Simulation summary

Ga$_2$La (Fd$\bar{3}$m) by r2SCAN+rVV10 → density of states within about 0.2 eV of the Fermi energy 0.512 states/eV per atom
AlZnV$_4$C$_2$ (P$\bar{6}$m2), uniaxial [1$\bar{1}$00] strain of +3%, laterally clamped by r²SCAN → density of states within about 0.2 eV of the Fermi energy 0.589 states/eV per atom, longitudinal stress in uniaxial tension (+) or compression (−) 9.670 GPa